## the gas-phase protolysis WCl5 + CH3C(O)OH → W(CH3C(O)O)Cl4 + HCl
PBE0-D3(BJ)//ωB97X-D3(BJ) results
remark: the same calculation in ωB97M-V missed its lab check on transition metals' reaction enthalpies; strong spin-orbit coupling is left out
enthalpy of reaction at 298 K: -29.9 kJ/mol

## indium zinc oxide (amorphous, 5 In per 1 Zn), O atom (neighbours In at 2.00 Å (which has 4 O), In at 2.03 Å (5 O), In at 2.19 Å (5 O); 3.04 Å from the defect) at an O vacancy (charge +2; the missing O was bonded to 1 In and 2 Zn; nearest metals In at 2.4 Å, Zn at 2.4 Å, Zn at 2.7 Å, In at 3.6 Å and In at 3.7 Å), smeared by 1 eV, energy axis anchored to the peak position measured for ZnO
r2SCAN with half a core hole results
remark: such values missed their lab check; a learned potential made the glass
oxygen K-edge XAS onset (0.25 Mb cross-section threshold): 530.53 eV
centre of gravity of the oxygen K-edge X-ray absorption spectrum over 528–548 eV: 538.40 eV
position of the 1st of 4 absorption peaks at the O K edge: 534.8 eV
position of the 2nd of 4 oxygen K-edge absorption peaks: 538.7 eV
position of the 3rd of 4 oxygen K-edge X-ray absorption peaks: 540.7 eV
O K-edge NEXAFS peak position (4th of 4): 545.4 eV

## restructured bare (0001) surface of β-Si$_{3}$N$_{4}$ following adsorption of 5.3 hydrogen atoms per square nanometer, 1.50 nm² supercell
r2SCAN+rVV10 results
remark: a rebuilt layer, which a real surface needn't reach
mean Bader charge before modification of surface N bonded to 1 H of the added atoms: -2.25 e
mean Bader charge of surface N bonded to 1 added H, after modification: -1.96 e
pre-modification average N–Si back-bond distance (bonds that remain unbroken) at surface N sites that bind 1 added H: 1.653 angstrom
average backbond length to Si after the modification for surface N bound to 1 of the added H (intact backbonds only): 1.759 angstrom

## HfS2 (P-3m1) with As on 2.08% of the S sites (6.2×10²⁰ cm⁻³), bulk layered crystal, periodic array of neutral dopants, at the undoped r2SCAN+rVV10 lattice, no spin-orbit coupling
r2SCAN on r2SCAN+rVV10 geometries results
remark: not checked against measurements
ΔE$_{C}$ on doping (host-core aligned): 0.018 eV
conduction-band-edge spectral weight after doping: 99 %
arsenic character of the conduction band edge: 0.2 %
conduction band edge spin splitting (minority minus majority): 0.009 eV

## ordered Hf$_{0.5}$Zr$_{0.5}$O$_{2}$ (Pc), defect pair of a substitutional N impurity at the O site and a substitutional F impurity at the O site ($\mathrm{N_{O}}$–$\mathrm{F_{O}}$), polar orthorhombic phase, Hf and Zr in alternate (001) planes, charge +1, spin 1/2, on the O site with 1 Hf and 2 Zr at a mean 2.11 Å and the O site with 2 Hf and 1 Zr at a mean 2.11 Å, about C1 symmetry, nucleus: Hf with 5 O at 2.04 to 2.20 Å, 1 N at 2.17 Å and 1 F at 2.31 Å, 2.17 Å from the atom with the most spin
r2SCAN on HSE06 geometries results
remark: this charge is never the stable one
integrated spin magnetization in the atom's Voronoi volume: -0.009 electrons

## gas-phase protolysis NbH3Cp2 + CH3OH → NbH2(CH3O)Cp2 + H2
ωB97X-D3(BJ) results
length of the newly formed Nb–O bond in the first product: 2.03 angstrom
Mayer bond order of the first product's new niobium–oxygen bond: 0.82
partial atomic charge (Hirshfeld) on Nb in product 1: 0.56 e
H–H bond distance (new bond, second product): 0.76 angstrom
Mayer bond order (MBO) of the H–H bond formed in the second product: 1.00

## Zn on Al's site near the interface of amorphous Al2O3 on amorphous InGaZnO4, 0.4 Å into the amorphous Al2O3 from interface 2, at a site bonded to 4 O
HSE06 results
remark: one site in one model; a metastable level; not converged with the cell's size; this method missed its lab check
ε(0/-1) − E$_{VBM}$, a-InGaZnO$_{4}$: 1.14 eV
separation between the amorphous InGaZnO$_{4}$ conduction-band edge and the 0/-1 trap level, E$_{C}$ − E$_{t}$: 1.49 eV
ε(0/-1) − E$_{VBM}$, a-Al$_{2}$O$_{3}$: 0.99 eV
separation between the amorphous Al$_{2}$O$_{3}$ conduction-band edge and the 0/-1 trap level, E$_{C}$ − E$_{t}$: 4.45 eV

## cubic ordered AlSb$_{0.75}$As$_{0.25}$ (P$\bar{4}$3m), substitutional Si impurity at the Al site ($\mathrm{Si_{Al}}$), chemically ordered alloy, growth conditions giving the lowest formation energy, Δμ(Si) = 0 eV, Δμ(Al) = -0.48 eV with respect to elemental Si and Al
r2SCAN+rVV10 with HSE06 band edges results
remark: not checked against measurements
formation energy in the +1 charge state with the Fermi level at the valence band maximum: 0.00 eV
defect formation enthalpy with the Fermi energy at midgap: 0.71 eV

## the reaction SiH2Cl2* → SiH2Cl* + Cl* on Ni-terminated δ-Ni2Si(100) (axes b < a < c) precovered with 2.9 PF3 per nm², 1.05 nm² cell
r2SCAN+rVV10//rev-vdW-DF2 results
remark: the same calculation in rev-vdW-DF2 missed its lab check on clean surfaces' barriers; the layer rearranges into a higher form than its reference, and a lower one may exist; the barrier may be too low, as DFT didn't follow the whole path
reverse barrier referenced to the products adsorbed separately: 1.25 eV
transition-state energy referenced to the vapor-phase reactant: -1.11 eV
change in apparent activation energy relative to the clean surface, both measured from the gas phase: 0.38 eV

## gas-phase dissociation NbCl4(OiPr)⁺ → NbCl3(OiPr) + Cl⁺
ωB97M-V//ωB97X-D3(BJ) results
remark: not checked against measurements; the ion is at best metastable
energy of dissociation at 0 K: 6.52 eV

## Si (Fd-3m), Se on Si's site at the Lomer edge dislocation, Burgers vector 1/2⟨110⟩, line along ⟨110⟩, glide plane (001), core structure: 5/7 ring, one defect per 15.4 Å of line
r2SCAN results
remark: this method missed its lab check; may be much too strong, as the cell's other dislocations add to the shear; the crystal between the cell's cores is strongly sheared
dislocation binding energy for a Fermi level 0.21 eV above the valence band maximum, positive if attractive: 0.85 eV
dislocation binding energy for a Fermi level 0.54 eV above the valence band maximum, positive if attractive: 1.07 eV

## Mn at the coincidence boundary between Ru (0001) and hexagonal wurtzite AlN (000$\bar{1}$) terminated by N, 1 solute per 0.76 nm², 4:3 surface unit cell match, twist angle 30°, AlN strain 0.5% and 0.5%
r2SCAN results
remark: not checked against measurements; an idealized interface, with no sites tried inside the AlN
E$_{seg}$^FS, solute from a bulk substitutional site in Ru to the Ru fracture surface (negative = binding): -0.70 eV

## missing O atom with H added, near the boundary of amorphous ZrO$_{2}$ on amorphous Al$_{2}$O$_{3}$, distance from interface 1 into the amorphous Al$_{2}$O$_{3}$: 5.2 Å
HSE06 results
remark: one site in one model; a metastable level; the glass itself may hold the carrier; the passivant doesn't stay bonded at the defect; includes a wider rearrangement of the stack; this method missed its lab check
ε(+2/+1) − E$_{VBM}$, a-ZrO$_{2}$: 0.52 eV

## monoclinic ZrO2 (P21/c), In on Zr's site, charge 0, spin 1/2, about C1 symmetry, nucleus: O with 3 Zr at 2.18 to 2.30 Å and 1 In at 2.20 Å, 2.63 Å from the atom with the most spin
r2SCAN on HSE06 geometries results
remark: a lower, rearranged state exists; in a test radical the isotropic part was over 25% off the all-electron value
isotropic ¹⁷O HFCC: -1.95 MHz
anisotropic ¹⁷O hyperfine coupling constant b (A∥ = a + 2b): -4.44 MHz

## H/Ge(111) at a coverage of one H on every top-layer Ge atom, etch step (*Ge)SiHF2 → *GeH + SiF2(g) (SiF2 leaving), cell area 1.25 nm²
HSE06-D3(BJ)//r2SCAN+rVV10 with a CCSD(T) cluster correction results
remark: r2SCAN+rVV10 missed its lab check on barriers
activation energy: 2.65 eV

## cubic ordered Mg$_{0.25}$Zn$_{0.75}$Se (P$\bar{4}$3m), substitutional Ir impurity at the Zn site ($\mathrm{Ir_{Zn}}$), ordered alloy
r2SCAN results
remark: the spin is unsure
μ_Ir in the PAW sphere at defect charge state q = 0: 1.81 μ_B
μ_Ir in the PAW sphere at defect charge state q = -1: 1.26 μ_B

## cubic OsAl (Pm$\bar{3}$m), substitutional Ca impurity at the Os site ($\mathrm{Ca_{Os}}$)
optB86b-vdW on r2SCAN geometries results
remark: not checked against measurements
dissolution energy of Ca with elemental bulk Ca and Os as reference states: 2.02 eV

## wurtzite AlN (P63mc), Hf on Al's site next to Y on Al's site, charge 0, spin 1/2, about C1 symmetry, nucleus: Al with 4 N at 1.85 to 1.92 Å, 3.07 Å from the atom with the most spin
r2SCAN on HSE06 geometries results
quadrupole coupling constant C$_{Q}$(²⁷Al): 3.79 MHz
integrated spin magnetization in the atom's Voronoi volume: 0.099 electrons

## hydroxylated monoclinic HfO2(001), with 7.6 bridging OH per nm², surface Hf atom (bonded to 6 O, and to N of the adsorbate; 0.9 Å below the adsorbate-free surface's top heavy atom) beside the adsorbed product of the step O-H* + O-Hf(NMe2)3* → (O)2Hf(NMe2)2* + HNMe2 (earlier: Hf(NMe2)4 binds at O-H and loses NMe2 as HNMe2), coverage 0.95 per nm²
r2SCAN on r2SCAN+rVV10 geometries results
remark: the product may have lower forms
initial-state Bader charge of Hf (no core hole): 2.63 e
QTAIM charge of Hf in the presence of the core hole, including the hole's charge: 2.75 e

## reaction AlH(Me-amd)* → AlH* + Me-amd* on Al/Cu-terminated η2-CuAl(001) (axes b < c < a), Me-amd: N,N'-dimethylacetamidinate
harmonic transition-state theory on r2SCAN+rVV10//rev-vdW-DF2 results
remark: the same calculation in rev-vdW-DF2 missed its lab check on barriers
log10(k$_{1}$/s⁻¹), forward step, T = 200 °C: 3.6
log10(k$_{1}$/s⁻¹), forward step, T = 300 °C: 5.4
log10(k$_{1}$/s⁻¹), forward step, T = 400 °C: 6.6
log10 of the backward rate constant in site⁻¹ s⁻¹ at 300 °C and unit coverages: 6.0

## gallium zinc oxide (amorphous, 2 Ga per 1 Zn), O atom (bonded to 3 Ga at 1.89 to 1.91 Å), undefected host, quenched structure no. 4
HSE06 on r2SCAN geometries results
remark: such values missed their lab check; a learned potential made the glass
C_Q(¹⁷O): 5.05 MHz

## OH⁻-induced rupture of the Ge–Ge bond in the model germanium cluster GeH(GeH$_{3}$)$_{2}$-GeH$_{3}$ in water with N(CH$_{3}$)$_{4}$⁺ present, microsolvated by 3 additional H2O, c(preassociated etchant) = 1 mol/L, direct path without an adduct
r2SCAN-D4/SMD//B3LYP-D4 results
remark: this method missed its lab check
ΔG of the reactant complex vs. separated reactants (25 °C): 30.2 kJ/mol
ΔG(INT) relative to isolated reactants (bond cleaved, new group on central atom, T = 25 °C): 82.8 kJ/mol
ΔG‡(TS2, H transfer) measured from the separated reactants at 25 °C: 92.7 kJ/mol
relative free energy of the product complex (PC) at 25 °C, with the sum of the isolated reactants set to zero: 43.1 kJ/mol

## Ir solute at the Cu(111)∥bcc-Ta(110) CSL interface, Cu-site substitution (most open site), one solute atom every 0.78 nm², 14:10 lattice match of surface cells, rotated 10.2°, Ta under 3.1% and -2.7% strain
r2SCAN results
remark: not checked against measurements; an idealized interface, with no sites tried inside the Ta
segregation energy relative to a substitutional site in bulk Cu (negative = favorable segregation): -1.18 eV

## the reaction CH3OH* → CH2OH* + H* on Ru(10-15) precovered with 0.6 cymene per nm², 1.69 nm² cell, cymene: p-cymene
rev-vdW-DF2 results
remark: the search may have missed a lower arrangement of the layer
transition-state C–H bond length for the bond being broken: 1.44 angstrom
rigid-slab imaginary frequency at the first-order saddle point, given as a positive number: 848 cm^-1
transition-state net Bader charge of the adsorbate: -0.15 e
ZPVE correction to the forward barrier height: -0.17 eV

## amorphous In-Ga-Zn-O (In:Ga:Zn = 1:4:1), O atom (bonded to 1 In, 1 Ga and 1 Zn; 3.35 Å from the defect) at an O vacancy holding two H (charge 0; as two H on metals; the missing O was bonded to 1 In, 1 Ga and 2 Zn; nearest metals Zn at 1.9 Å, Zn at 2.0 Å, In at 2.2 Å, Ga at 2.3 Å and Ga at 3.6 Å)
r2SCAN results
remark: not checked against measurements; a learned potential made the glass; includes a lasting rearrangement of the glass; with the core hole its sign may differ
initial-state chemical shift of the O 1s binding energy from its mean in the defect-free film: -0.21 eV
change in the atom's initial-state O 1s binding energy on introducing the defect: 0.18 eV

## initial complex formed by IrCl₃ and SiHCl₃ en route to Ir(SiCl₃)Cl₂ and HCl via gas-phase silylation, spin triplet
ωB97X-D3(BJ) results
d(H–Cl) for the bond formed by the reaction: 2.62 angstrom
MBO(H–Cl) for the bond formed during the reaction: 0.00

## gas-phase abstraction Sc(acac)3 + OH → Sc(CH3C(O)CHC(CH2)O)(acac)2 + H2O, acac: acetylacetonate
ωB97X-D3(BJ) results
reacting C-H bond length in reactant 1: 1.10 angstrom
MBO(C–H) for the reacting bond in the first reactant: 0.95
q$_{Hirshfeld}$(Sc) in the first reactant: 0.54 e
q$_{Hirshfeld}$(C) at the reaction site in the first reactant: -0.11 e

## cubic ordered Ga$_{0.25}$Al$_{0.75}$P (P$\bar{4}$3m), F interstitial ($\mathrm{F_{i}}$), ordered alloy
DD-RSH-CAM results
remark: a lower state may be missing; this method missed its lab check
highest stable charge q: 1 e
lower end of the stable charge-state range: -1 e

## SiH3(NMe2) adsorbed on bare monoclinic WO3(001), coverage 0.92 per nm², reacted: its Si on 1 O, rearranged, and in the adsorbate 1 Si-H bond opened and 1 N-H bond formed
RPBE-D3//r2SCAN+rVV10 results
remark: not checked against measurements; electrons probably enter the slab's conduction band, so it's sensitive to the cell and method; other products may be lower
energy change on reactive adsorption of the gas-phase molecule (negative if exothermic): -2.52 eV

## aqueous-phase reaction of H$_{2}$O$_{2}$ with the titanium silicate model cluster Ti(OSiH$_{3}$)$_{2}$(OH)–OSiH$_{3}$ that breaks the Ti–O bond but preserves the O–O bond, plus 3 explicit H2O, etchant conc. 1 M, route beginning with attachment of the incoming group to the metal
LC-ωPBE-D3(BJ)/SMD//B3LYP-D4 results
remark: this method missed its lab check; the change with temperature is unreliable; the metal has fewer neighbors than in many solids, so may react far more easily than its film; the metal may hold too few waters; ωB97M-V's barriers on metals are below measured ones; forms with a further bridge, which can be much lower, were left out
log10 of the per-bond transition state theory rate in s⁻¹ at 80 °C in 1 M etchant: 3.9

## amorphous In-Ga-Zn-O (In:Ga:Zn = 3:1:2), nearest metal to an H on metal at an O vacancy holding one H (charge -1; with two electrons trapped on metals)
HSE06 ΔSCF on r2SCAN geometries results
remark: not checked against measurements; a learned potential made the glass; without the cell's charged background, about 0.2 eV higher per unit of positive charge; most sites may ionize in a larger cell; some sites aren't minima in HSE06; some sites include a lasting rearrangement of the glass; most sites are probably less stable than at charge +1
average In 3d chemical shift at 7 indium sites from the mean indium binding energy in the defect-free film: -0.06 eV
lower end of the range of In 3d binding-energy shifts ΔE$_{b}$ at 7 In sites (zero at the In mean of the film without defects): -0.22 eV
In 3d core-level shift (CLS) from the mean In 3d BE of the defect-free film, maximum across the 7 sites that are In: 0.20 eV
average In 3d binding energy of the 4 sites bonded to 4 O and 1 H minus the average for In in the defect-free film: -0.05 eV
average In 3d binding energy of the 3 sites bonded to 5 O and 1 H minus the average for In in the defect-free film: -0.07 eV

## α-Al$_{2}$O$_{3}$ (R$\bar{3}$c), defect pair of a substitutional Ge impurity at the Al site and a substitutional Ga impurity at the Al site ($\mathrm{Ge_{Al}}$–$\mathrm{Ga_{Al}}$), spin-1/2 center with charge 0 and roughly C3 symmetry
PBEsol on HSE06 geometries results
remark: this charge is never the stable one
net spin magnetization summed over all Al sites: 0.03 electrons
net spin magnetization summed over all Ga sites: 0.00 electrons
net spin magnetization summed over all Ge sites: 0.36 electrons
net spin magnetization summed over all O sites: 0.61 electrons